{"compound": "clean Cu(111)", "system": "C atom (bonded to 2 H and 2 C; one of 2 alike) of intact adsorbed tricarbonyl(1,3-cyclohexadiene)ruthenium, coverage 1.14 per nm²", "method": "RPBE ΔSCF on r2SCAN+rVV10 geometries", "remark": "not checked against measurements; partly dissociated, with a bond stretched by over 18%; at best metastable, as a reacted form is lower; a charge-transfer final state, so the main line may lie higher", "core-level C 1s binding-energy shift (relative to C bonded to 2 H and 2 C in gaseous Ru(chd)(CO)3, after adding the adsorbate-free surface's work function) [eV]": -1.05}
{"compound": "the reaction Rh(CF3C(O)CC(CF3)O)(CO)2* → Rh(CO)2* + CF3C(O)CC(CF3)O* on Rh(111)", "method": "harmonic transition-state theory on rev-vdW-DF2", "remark": "this method missed its lab check on barriers; a ligand is bound by another atom than usual; the saddle has no imaginary mode on a rigid slab; the barrier may be far too high, as the path may not begin at the reactant's lowest pose", "300 °C reverse rate constant per site at unit coverages, log10(k/s⁻¹)": 9.9}
{"compound": "post-reaction complex of the ligand exchange Hf(CH₃O)(CH₃)₃ + Al(CH₃)₃ → Hf(CH₃)₄ + Al(CH₃O)(CH₃)₂ in the gas phase", "system": "singlet", "method": "PW6B95-D3(BJ)//ωB97X-D3(BJ)", "remark": "not checked against measurements", "ΔH(298 K) relative to separated reactants [kJ mol⁻¹]": -99.7}
{"compound": "aqueous equilibrium [Ni(C10H12N2O8)(H2O)]²⁻ ⇌ [Ni(C10H12N2O8)(OH)]³⁻ + H⁺", "system": "ligand, in any protonation state: ethylenediaminetetraacetate", "method": "r2SCAN-D4/SMD//B3LYP-D4 with no outer waters and a literature proton hydration energy", "remark": "the same calculation in ωB97M-V/SMD missed its lab check; the method's mean absolute error on like measurements is 4.0 log units; a species may have a lower form", "acid dissociation exponent at 25 °C": 19.5}
{"compound": "otherwise clean Si(001)-2×1 with rebonded SB steps", "system": "reaction Cl* + H* → HCl(g) (recombinative desorption) at the two atoms of the upper terrace's last dimer (Si-Cl and Ge-H), 4.73 nm² cell", "method": "r2SCAN+rVV10", "remark": "not checked against measurements; a bare dimer is flat rather than buckled in some state; a structure isn't fully relaxed; other bonds change too; the steps were kept buckled, though a level form with spins is lower in some methods", "reaction energy with products at infinite separation [eV]": 2.39}
{"compound": "amorphous Si2N2O with 1.7 NH2, 3.4 OH and 3.4 NH per nm²", "system": "etch step (*N)(*O)2Si(NH2) + HF(g) → (*O)2SiF(NH2) + *NH (HF breaking the Si-N back bond), at the Si that starts bonded to O at 1.63, O at 1.64, N at 1.71 and N at 1.72 Å, whose 1.72 Å bond breaks, 1.18 nm² cell", "method": "r2SCAN+rVV10", "remark": "this method missed its lab check on barriers; a lower path may exist; its edge-sharing tetrahedra may be unusually reactive; one patch of a glass that a learned potential made; one site of one small amorphous model; the surface is metastable, as it has a lower form", "activation barrier relative to the adsorbed reactants [eV]": 1.39, "relative TS energy (separated reactants = 0) [eV]": 0.40, "backward activation energy E_a,b [eV]": 1.02}
{"compound": "Co", "space_group": "Fm3̄m, #225", "system": "substrate-free layer, 2.94 nm thick, parallel to the (100) plane, 17 atomic layers", "method": "r2SCAN on rescaled PBEsol geometries", "remark": "not checked against measurements", "excess energy with respect to bulk at 0 K [eV/atom]": 0.111, "excess energy normalized by the nominal surface area at 0 K [J m⁻²]": 2.45}
{"compound": "amorphous indium-gallium oxide (2:1 In:Ga)", "system": "In atom (bonded to 5 O; to 6 O without the defect; 2.28 Å from the defect) at an O vacancy (charge 0; the missing O was bonded to 3 In; nearest metals In at 1.6 Å, In at 1.9 Å, In at 2.3 Å, In at 3.3 Å and In at 3.5 Å)", "method": "r2SCAN", "remark": "such values missed their lab check, which had only other elements; a learned potential made the glass", "C_Q(¹¹⁵In) [MHz]": -100, "quadrupole asymmetry parameter η": 0.89}
{"compound": "reaction IrCp(CO)2* + O* → IrCp(CO)* + CO2* on Ir(111) precovered with 7.4 O per nm²", "system": "1.61 nm² cell", "method": "harmonic transition-state theory on rev-vdW-DF2", "remark": "this method missed its lab check on clean surfaces' barriers; the barrier may be far too high, as the path may not begin at the reactant's lowest pose; may be too fast, as any rise to the separated fragments isn't counted", "log10 of the forward rate constant in site⁻¹ s⁻¹ at 200 °C and unit coverages": 1.4, "log10 of the forward rate constant in site⁻¹ s⁻¹ at 300 °C and unit coverages": 3.5, "log10 of the forward rate constant in site⁻¹ s⁻¹ at 400 °C and unit coverages": 4.9}
{"compound": "amorphous Ga-Zn oxide (Ga:Zn = 2:1)", "system": "Zn atom (bonded to 5 O; to 4 O without the defect; 3.58 Å from the defect) at an O vacancy holding two H (charge 0; as two H on metals; the missing O was bonded to 2 Ga and 1 Zn; nearest metals Ga at 1.7 Å, Zn at 1.8 Å, Ga at 2.1 Å, Ga at 3.0 Å and Ga at 3.3 Å)", "method": "r2SCAN", "remark": "not checked against measurements; a learned potential made the glass; with the core hole its sign may differ", "Zn 1s BE shift (initial state only) vs. mean Zn BE of the defect-free film [eV]": -0.17, "initial-state zinc 1s core-electron binding energy minus that of the same atom without the defect [eV]": -0.48}
{"compound": "ordered Hf₀.₅Zr₀.₅O₂", "space_group": "Pc, #7", "system": "Hf-site Al next to Hf-site Ti, polar orthorhombic phase, Hf and Zr in alternate (001) planes, charge 0, spin 1/2, about C1 symmetry, nucleus: Zr with 7 O at 2.05 to 2.34 Å, 3.57 Å from the atom with the most spin", "method": "HSE06", "remark": "a lower, rearranged state exists; the isotropic part is numerically unsure by about 3 MHz; the isotropic part lacks core polarization", "smallest-magnitude principal value of the ⁹¹Zr hyperfine tensor [MHz]": 1.65, "⁹¹Zr principal hyperfine coupling constant of intermediate magnitude [MHz]": 2.61, "⁹¹Zr hyperfine interaction tensor eigenvalue of greatest magnitude [MHz]": 2.93}
{"compound": "adsorbed Zn monomer on clean NiSi(010) (Miller indices referred to the Pnma cell with shortest edge b)", "method": "rev-vdW-DF2", "remark": "the same calculation in r2SCAN+rVV10 missed its lab check on metal adatoms; probably depends on the cell's size; the thin slab distorts; the surface is metastable, as it has a lower form", "atomic adsorption energy with respect to the isolated atom (negative means binding) [eV]": -1.506}